compound, symmetry, case, theory, remark, formation energy [eV], measured
PtSnTe4, "P2/m, #10", "neutral Te antisite on the Pt site, 24-atom cell, from the pure elements", rev-vdW-DF2, -, 1.53, -
stishovite (SiO2), P42/mnm, "neutral Si vacancy, under -3.6% of biaxial strain in the (001) plane, 24-atom cell, Si-rich", DFT (PBE), -, 13.44, -
Ge2STe, "Cm, #8", "neutral native Te interstitial, 36-atom cell, from the pure elements", DFT (PBEsol), doubtful: it includes the strain energy of another functional's geometry, 1.23, -
Al2SrB2O7, "R32, #155", "neutral Al-site vacancy, 36-atom cell, from the pure elements", revTPSS, doubtful: it includes the strain energy of another functional's geometry, 12.50, -
AlLaLi2, "Fm-3m, #225", "neutral La antisite on the Al site, 32-atom cell, from the pure elements", DFT (PBE), -, 2.44, -
ZrTiH2, Pmmm, "neutral Zr vacancy, 32-atom cell, from the pure elements", PBE+rVV10L, doubtful: it includes the strain energy of another functional's geometry, 2.15, -
W2S3Te, P3m1, "neutral Cu interstitial, 24-atom cell, from the pure elements", DFT (PBE), doubtful: it includes the strain energy of another functional's geometry, 2.52, -
TiHfPb2O6, "P4mm, #99", "neutral O-site vacancy (next to 2 Hf), 30-atom cell, from the pure elements", DFT-LDA, doubtful: it includes the strain energy of another functional's geometry, 5.89, -
gray antimony (Sb), -, "neutral Sb vacancy, 32-atom cell, from the pure elements", vdW-DF, doubtful: it includes the strain energy of another functional's geometry, 0.69, "Sb (rhombohedral, R-3m): vacancy formation energy = 1.4 eV"
HfZr3TiN5, R3m, "neutral N vacancy (site 2 of 5), 40-atom cell, from the pure elements", DFT-LDA, doubtful, 3.54, -
SnRb2Br3Cl3, "Fmm2, #42", "neutral Sn-site vacancy, 36-atom cell, from the pure elements", DFT (PBE), -, 4.96, -
SnGeO4, "Cmmm, #65", "neutral O-site vacancy (next to 1 Ge and 2 Sn), 24-atom cell, from the pure elements", optB86b-vdW, doubtful: it includes the strain energy of another functional's geometry, 3.96, -
Hg2Sr3, "P4/mbm, #127", "neutral Sr-site vacancy (4-fold site), 30-atom cell, Sr-rich", DFT (PBE), -, 0.92, -
CsH2PO4, P21/m, "neutral O vacancy (site 1 of 3), 32-atom cell, from the pure elements", SevenNet-l3i5+D3(BJ) (machine-learned potential), -, 3.38, -
In2SeS, "R3m, #160", "neutral In-site vacancy (next to 1 In and 3 Se), 28-atom cell, from the pure elements", PET-OMat-S+D3(BJ) (machine-learned potential), -, 2.02, -
In4PAs2Sb, "P3m1, #156", "neutral In-site vacancy (next to 3 As and 1 Sb), 32-atom cell, from the pure elements", SevenNet-0 (machine-learned potential), -, 1.48, -
SnSi5Ge6, "P3m1, #156", "neutral Ge-site vacancy (site 5 of 6), 48-atom cell, from the pure elements", DFT-LDA, doubtful: it includes the strain energy of another functional's geometry, 1.10, -
GaInP2, "P3m1, #156", "neutral P-site vacancy (next to 4 In), 32-atom cell, from the pure elements", DFT-LDA, -, 2.10, -
LaTaO4, Cmc21, "neutral O vacancy (site 2 of 4), 24-atom cell, from the pure elements", DFT (PBE), doubtful: it includes the strain energy of another functional's geometry, 6.34, -
AlGa4InN6, "P3m1, #156", "neutral native Ga interstitial, 36-atom cell, from the pure elements", DFT (PBE), -, 5.37, -
Nb2TaN3, "P-6m2, #187", "neutral Ta-site vacancy, 24-atom cell, from the pure elements", DFT (PBEsol), -, 4.05, -
Al10CuTa, "P-1, #2", "neutral C interstitial, 36-atom cell, from the pure elements", MACE-MPA-0 (machine-learned potential), -, 0.85, -
ZnCdSiO4, "I212121, #24", "neutral Zn antisite on the Si site, 28-atom cell, from the pure elements", DFT (PBE), doubtful: it includes the strain energy of another functional's geometry, 7.88, -
InAlSc2N4, "Pmm2, #25", "neutral In antisite on the Al site, under -1.6% of biaxial strain in the (001) plane (on the ordered crystal's own axes), 32-atom cell, from the pure elements", DFT (PBEsol), -, 2.78, -
GeSb2Te4, -, "neutral Te vacancy (next to 6 Sb) in a sheet, 28-atom cell, from the pure elements", r2SCAN meta-GGA, doubtful: it includes the strain energy of another functional's geometry, 1.61, -
Cu3Au-type Au3Pd, -, "neutral C interstitial, 32-atom cell, Pd-rich", SevenNet-l3i5 (machine-learned potential), -, 3.35, -
ZnCdSSe, "Pmm2, #25", "neutral Se antisite on the S site, under +0.75% of biaxial strain in the (100) plane ({100} on the underlying tetragonal axes), 32-atom cell, from the pure elements", revPBE+D3(BJ), doubtful: it includes the strain energy of another functional's geometry, 0.46, -
In4PAs3, "R3m, #160", "neutral As-site vacancy (site 3 of 3), 32-atom cell, from the pure elements", revTPSS, doubtful: it includes the strain energy of another functional's geometry, 2.33, -
SnBiSbS4, -, "neutral Sb vacancy in a sheet, 28-atom cell, from the pure elements", PBE+D3(BJ), doubtful: it includes the strain energy of another functional's geometry, 2.17, -
Ga3In2As5, "R3m, #160", "neutral native In interstitial, 30-atom cell, from the pure elements", DFT (PBE), -, 2.25, -
α-NaAlO2, R-3m, "neutral O vacancy, under +1.2% of biaxial strain in the (0001) plane (on the ordered crystal's own axes), 28-atom cell, from the pure elements", MACE-MPA-0 (machine-learned potential), -, 7.92, -
Ni2PdPt3Fe2, "Cmmm, #65", "neutral Fe antisite on the Pd site, 32-atom cell, from the pure elements", MACE-MPA-0 (machine-learned potential), -, 0.01, -